Simulation summary

Crystal  System  Theory  Remark  Result
amorphous ternary oxide containing indium and gallium in a mole ratio of 1 to 1  Ga atom (bonded to 4 O; 3.45 Å from the defect) at two interstitial H from a split H2 (charge 0; as one H on metal and a hydroxyl; the metals nearest to either H are In at 1.8 Å, Ga at 2.3 Å, In at 2.7 Å, In at 2.7 Å and In at 2.8 Å)  DFT (r2SCAN)  such values missed their lab check; a learned potential made the glass  gallium-71 quadrupolar coupling C_Q 15.0 MHz; asymmetry ηQ of the quadrupole coupling tensor 0.37
amorphous ternary oxide containing indium and gallium in a mole ratio of 2 to 1  Ga atom (bonded to 4 O at 1.83 to 1.94 Å), no defects, quench #7  r2SCAN with semicore states  such values missed their lab check; a learned potential made the glass  gallium-71 quadrupolar coupling C_Q 31.8 MHz
amorphous ternary oxide containing indium and gallium in a mole ratio of 1 to 2  Ga atom (bonded to 5 O; to 4 O without the defect; 3.21 Å from the defect) at an O vacancy (charge 0; the missing O was bonded to 3 Ga; nearest metals Ga at 1.5 Å, Ga at 1.5 Å, Ga at 2.4 Å, Ga at 3.0 Å and Ga at 3.0 Å)  LAK on r2SCAN geometries  such values missed their lab check; a learned potential made the glass  gallium-71 quadrupolar coupling C_Q -20.5 MHz
amorphous ternary oxide containing gallium and zinc in a mole ratio of 1 to 1  Ga atom (bonded to 4 O at 1.84 to 1.88 Å), no defects, quench #4  r2SCAN with semicore states  such values missed their lab check; a learned potential made the glass  gallium-71 quadrupolar coupling C_Q 16.6 MHz
amorphous oxide with a metal composition of In:Ga:Zn = 1:4:1  Ga atom (with a share of the trapped electrons; neighbours O at 1.83, 1.86 and 1.96 Å; nearest metal In at 2.62 Å; 3.91 Å from the defect) at interstitial H (charge -1; as a hydroxyl; nearest metals Zn at 2.4 Å, Ga at 2.4 Å, Ga at 2.4 Å, Ga at 2.5 Å and Ga at 2.7 Å)  LAK on r2SCAN geometries  such values missed their lab check; a learned potential made the glass; metals trap two of the electrons, and in HSE06 such forms are almost never as stable as charge +1; includes a lasting rearrangement of the glass  gallium-71 quadrupolar coupling C_Q 22.3 MHz; asymmetry ηQ of the quadrupole coupling tensor 0.65
amorphous oxide with a metal composition of In:Ga:Zn = 2:3:1  Ga atom (bonded to 5 O; 3.89 Å from the defect) at an O vacancy with one H 3.0 Å away (charge -1; as H on metal; the missing O was bonded to 2 Ga and 1 Zn; the metals nearest to the vacant site are Zn at 1.8 Å, In at 2.0 Å, In at 2.5 Å, Ga at 3.3 Å and Ga at 3.5 Å)  DFT (r2SCAN)  such values missed their lab check; a learned potential made the glass; metals trap two of the electrons, and in HSE06 such forms are almost never as stable as charge +1; includes a lasting rearrangement of the glass  gallium-71 quadrupolar coupling C_Q -11.7 MHz; asymmetry ηQ of the quadrupole coupling tensor 0.42
amorphous ternary oxide containing gallium and zinc in a mole ratio of 5 to 1  Ga atom (bonded to 4 O; 3.66 Å from the defect) at an O vacancy (charge 0; the missing O was bonded to 3 Ga; nearest metals Ga at 1.5 Å, Ga at 1.6 Å, Ga at 2.8 Å, Ga at 3.1 Å and Ga at 3.7 Å)  LAK on r2SCAN geometries  such values missed their lab check; a learned potential made the glass  gallium-71 quadrupolar coupling C_Q 15.9 MHz
amorphous ternary oxide containing gallium and zinc in a mole ratio of 1 to 2  Ga atom (bonded to 4 O; 3.93 Å from the defect) at an O vacancy holding one H (charge -1; as H on metal; the missing O was bonded to 1 Ga and 2 Zn; nearest metals Zn at 1.3 Å, Zn at 2.0 Å, Ga at 2.7 Å, Ga at 3.2 Å and Ga at 3.4 Å)  DFT (r2SCAN)  such values missed their lab check; a learned potential made the glass; metals trap two of the electrons, and in HSE06 such forms are almost never as stable as charge +1; the sign means little, as η is near 1  gallium-71 quadrupolar coupling C_Q -16.9 MHz; asymmetry ηQ of the quadrupole coupling tensor 0.99
amorphous Ga2O3  Ga atom (neighbours O at 1.83, 1.84 and 1.92 Å; H at 1.60 Å; nearest metal Ga at 3.06 Å; 1.6 Å from the defect) at an O vacancy holding two H (charge +2; as one H on metal and a hydroxyl; the missing O was bonded to 3 Ga; nearest metals Ga at 1.9 Å, Ga at 2.3 Å, Ga at 2.5 Å, Ga at 2.7 Å and Ga at 2.9 Å)  HSE06 on r2SCAN geometries  such values missed their lab check; a learned potential made the glass; the sign means little, as η is near 1  gallium-71 quadrupolar coupling C_Q 23.0 MHz; asymmetry ηQ of the quadrupole coupling tensor 0.96
amorphous ternary oxide containing indium and gallium in a mole ratio of 3 to 1  Ga atom (neighbours O at 1.83, 1.91, 1.93, 1.96 and 2.16 Å; nearest metal In at 3.13 Å; 2.69 Å from the defect) at interstitial H (charge +1; as a hydroxyl; nearest metals In at 2.6 Å, Ga at 2.6 Å, Ga at 2.7 Å, In at 2.9 Å and In at 2.9 Å)  DFT (r2SCAN)  such values missed their lab check; a learned potential made the glass  gallium-71 quadrupolar coupling C_Q 16.1 MHz; asymmetry ηQ of the quadrupole coupling tensor 0.29
amorphous In-Ga-Zn oxide (In:Ga:Zn = 1:3:2)  Ga atom (bonded to 5 O at 1.89 to 2.08 Å), defect-free, quenched sample 8  r2SCAN with semicore states  such values missed their lab check; a learned potential made the glass  gallium-71 quadrupolar coupling C_Q 11.8 MHz
amorphous oxide with a metal composition of In:Ga:Zn = 3:2:1  Ga atom (bonded to 4 O; 2.36 Å from the defect) at an O vacancy (charge +2; the missing O was bonded to 1 In and 2 Ga; nearest metals In at 2.3 Å, Ga at 2.3 Å, Ga at 2.4 Å, In at 2.9 Å and In at 3.4 Å)  DFT (r2SCAN)  such values missed their lab check; a learned potential made the glass; includes a lasting rearrangement of the glass  gallium-71 quadrupolar coupling C_Q -26.8 MHz; asymmetry ηQ of the quadrupole coupling tensor 0.45
amorphous Ga-Zn oxide (Ga:Zn = 2:1)  Ga atom (bonded to 4 O; 3.50 Å from the defect) at an O vacancy (charge 0; the missing O was bonded to 3 Ga; nearest metals Ga at 1.4 Å, Ga at 1.9 Å, Ga at 2.7 Å, Zn at 3.2 Å and Ga at 3.5 Å)  LAK on r2SCAN geometries  such values missed their lab check; a learned potential made the glass  gallium-71 quadrupolar coupling C_Q 9.6 MHz
amorphous oxide with a metal composition of In:Ga:Zn = 1:2:1  Ga atom (bonded to 5 O; 3.93 Å from the defect) at an O vacancy holding one H (charge -1; as H on metal; the missing O was bonded to 2 In and 1 Ga; nearest metals Zn at 1.6 Å, Ga at 1.7 Å, In at 2.3 Å, In at 2.5 Å and In at 3.7 Å)  LAK on r2SCAN geometries  such values missed their lab check; a learned potential made the glass; metals trap two of the electrons, and in HSE06 such forms are almost never as stable as charge +1; the sign means little, as η is near 1  gallium-71 quadrupolar coupling C_Q 18.1 MHz
amorphous ternary oxide containing indium and gallium in a mole ratio of 1 to 5  Ga atom (bonded to 5 O; 3.91 Å from the defect) at an O vacancy with one H 2.8 Å away (charge -1; as H on metal; the missing O was bonded to 3 Ga; the metals nearest to the vacant site are Ga at 1.5 Å, Ga at 1.7 Å, Ga at 2.2 Å, Ga at 3.2 Å and Ga at 3.3 Å)  HSE06 on r2SCAN geometries  such values missed their lab check; a learned potential made the glass; metals trap two of the electrons, and in HSE06 such forms are almost never as stable as charge +1  gallium-71 quadrupolar coupling C_Q 9.2 MHz
reduced-density amorphous InGaZnO4 (ρ = 5.24 g cm⁻³)  Ga atom (bonded to 4 O; 3.46 Å from the defect) at an O vacancy with one H 3.9 Å away (charge -1; as H on metal; the missing O was bonded to 2 In and 1 Ga; the metals nearest to the vacant site are In at 1.6 Å, In at 2.0 Å, In at 2.9 Å, In at 3.5 Å and Ga at 3.5 Å)  DFT (r2SCAN)  such values missed their lab check; a learned potential made the glass; metals trap two of the electrons, and in HSE06 such forms are almost never as stable as charge +1  gallium-71 quadrupolar coupling C_Q 16.1 MHz; asymmetry ηQ of the quadrupole coupling tensor 0.61
amorphous oxide with a metal composition of In:Ga:Zn = 3:1:2  Ga atom (bonded to 5 O; 3.90 Å from the defect) at an O vacancy with one H 3.3 Å away (charge -1; as H on metal; the missing O was bonded to 3 In and 1 Zn; the metals nearest to the vacant site are In at 1.7 Å, In at 2.1 Å, In at 2.5 Å, In at 2.7 Å and Zn at 3.7 Å)  LAK on r2SCAN geometries  such values missed their lab check; a learned potential made the glass; it may ionize in a larger cell; metals trap two of the electrons, and in HSE06 such forms are almost never as stable as charge +1  gallium-71 quadrupolar coupling C_Q -20.2 MHz
amorphous oxide with a metal composition of In:Ga:Zn = 1:1:4  Ga atom (bonded to 4 O at 1.81 to 1.87 Å), no defects, quench #5  r2SCAN with semicore states  such values missed their lab check; a learned potential made the glass  gallium-71 quadrupolar coupling C_Q 19.0 MHz
amorphous oxide with a metal composition of In:Ga:Zn = 2:1:3  Ga atom (bonded to 5 O; 3.07 Å from the defect) at an O vacancy (charge +2; the missing O was bonded to 3 In and 1 Ga; nearest metals In at 2.2 Å, In at 2.3 Å, In at 2.5 Å, Ga at 2.6 Å and Ga at 3.1 Å)  DFT (r2SCAN)  such values missed their lab check; a learned potential made the glass  gallium-71 quadrupolar coupling C_Q 6.1 MHz; asymmetry ηQ of the quadrupole coupling tensor 0.62
amorphous oxide with a metal composition of In:Ga:Zn = 5:1:6  Ga atom (bonded to 4 O; 3.13 Å from the defect) at interstitial H (charge -1; as H on metal; nearest metals In at 1.9 Å, In at 2.1 Å, Zn at 2.7 Å, Zn at 2.9 Å and In at 3.1 Å)  DFT (r2SCAN)  such values missed their lab check; a learned potential made the glass; usually not the lowest form at this charge; the sign means little, as η is near 1  gallium-71 quadrupolar coupling C_Q 10.9 MHz; asymmetry ηQ of the quadrupole coupling tensor 0.94